According to PBEsol ΔSCF on r2SCAN+rVV10 geometries, a C atom (in C2H6Ga; bonded to 3 H and Ga; one of 2 alike) of reacted GaMe3 (split into C2H6Ga (on O) and CH3 (on Si)) on CH₃-functionalized a-SiO₂ with 4.1 Si-CH₃ sites per nm² (coverage 0.69 per nm²) (remark: not checked against measurements; one small patch, and a learned potential made the glass; other products may be lower) has a C 1s core-electron binding energy shift (ΔCEBE) from C attached to 3 H and one Ga in gaseous Me3Ga of -0.24 eV.
At the r2SCAN ΔSCF level, C on O's site next to a vacancy of O in alpha-Al2O3 in R-3c (charge 0, atom: C with 4 Al at 1.87 to 1.99 Å, part of the defect) (remark: such values missed their lab check; less sure, as charge may have moved towards the hole) shows a C 1s XPS chemical shift vs. C on the Al site (q = +1) of -12.07 eV and a core-hole screening contribution to the C 1s binding-energy shift with respect to substitutional C_Al with charge +1 of -1.08 eV.
According to HSE06 ΔSCF on r2SCAN+rVV10 geometries, a C atom (bonded to H and 2 C; one of 5 alike) of intact adsorbed aniline on aminated monoclinic HfO₂(001) (bridging NH₂: 3.8 nm⁻², bridging OH: 3.8 nm⁻²) (coverage 0.95 per nm²) (remark: not checked against measurements; the surface is metastable, as it has a lower form) has a core-level C 1s binding-energy shift (relative to C bonded to H and 2 C in gaseous aniline, 1.39 and 1.40 Å from its heavy neighbours) of -0.39 eV.
At the PBEsol ΔSCF on r2SCAN+rVV10 geometries level, a C atom (bonded to 3 H and N; one of 9 alike) of intact adsorbed Ta(NMe2)5 on clean (110) surface of molybdenum (coverage 0.89 per nm²) (remark: not checked against measurements; partly dissociated, with a bond stretched by over 18%; at best metastable, as a reacted form is lower) shows a C 1s BE shift (adsorbate-free surface WF added, ref. C bonded to 3 H and N in PDMAT gas) of -0.43 eV.